Computed values

formula; space group; case; method; ionization energy [eV]
(112̄0) hexagonal K1 Li1 S1 surface; P6₃/mmc, #194; film thickness 8.3 Å; hybrid DFT (HSE06); 4.8
monoclinic Hf1 S9 Se1 Sn4; Cm, #8; atomically thin sheet, 1-layer; HSEsol; 6.8
BaPb2C2O6F2; R-3m; sheet, 1 layer; HSE12s; 6.3
InGaSSe; Pmn21; (100) surface, 3.9 Å film; DFT (LDA); 5.8
rhombohedral thallous oxide; R3̄m, #166; atomically thin sheet, 1-layer; r2SCAN+rVV10; 5.0
(100) orthorhombic Au1 P1 Sr1 surface; Cmc2₁, #36; film thickness 12.0 Å; PBEsol+D3(BJ); 4.2
NbReS4; P-1; sheet, 1 layer; DFT (r2SCAN); 6.1
(112̄0) hexagonal Ag1 C2 Li1 surface; P6̄m2, #187; film thickness 7.5 Å; hybrid DFT (HSE06); 7.3
(001) monoclinic Au1 Cs1 Se3 surface; C2/c, #15; film thickness 14.1 Å; TASK; 5.0
(001) α-BaCu₂Se₂ surface; -; film thickness 10.6 Å; DFT (r2SCAN); 2.9
(110) orthorhombic C2 Ge3 surface; Imm2, #44; film thickness 11.4 Å; DFT (LDA); 4.6
Hf2S3Se; Pm; sheet, 2 layers; rVV10; 6.1
(110) monoclinic Mg2 Mn1 S6 Sc2 surface; C2/m, #12; film thickness 15.7 Å; DFT-PBEsol; 4.8
(101) tetragonal Ge1 Te4 Zn2 surface; I4̄2m, #121; film thickness 5.3 Å; DFT-PBEsol; 5.3
Ga2 In1 Te3; -; atomically thin sheet; DFT (LDA); 5.2
Y2CBr2; R-3m; sheet, 1 layer; r2SCAN+D3(BJ)-ATM; 5.9